Calculated properties

[r²SCAN+rVV10] Lu2In3P5 (P3m1): magnetic moment = 0.00 μB per atom
[r²SCAN] Au2IrO3 (Pmn21) (remark: the magnetic order is undecided): magnetic moment = 0.01 μB per atom
[r²SCAN+U] tetragonal Fe₂La₂O₇Sr (I4mm, No. 107): magnetic moment = 0.00 μB per atom
[r²SCAN] LiPd2H4 (Fd-3m): magnetic moment = 0.00 μB per atom
[r²SCAN] monoclinic Ca₃GeHf₂ (Pm, No. 6) (remark: the magnetic order is undecided): magnetic moment = 0.00 μB per atom
[r²SCAN+U] monoclinic Nb₂O₄V (C2/m, No. 12) (remark: the magnetic order is undecided): magnetic moment = 0.29 μB per atom
[r²SCAN+U] monoclinic F₃₆Fe₅KTi₅ (P2/m, No. 10) (remark: the magnetic order is undecided): magnetic moment = 0.11 μB per atom
[r²SCAN] trigonal Al₂Ni₂ScSi (P3m1, No. 156): magnetic moment = 0.00 μB per atom
[r²SCAN+U] monoclinic O₅SiTiV (C2/c, No. 15): magnetic moment = 0.00 μB per atom
[r²SCAN+rVV10] triclinic Mn₂Te₅V (P1̄, No. 2): magnetic moment = 1.15 μB per atom
[r²SCAN] hexagonal NiRuW (P6̄m2, No. 187): magnetic moment = 0.00 μB per atom
[r²SCAN] NaBa4YIr2O12 (R-3m) (remark: the magnetic order is undecided): magnetic moment = 0.00 μB per atom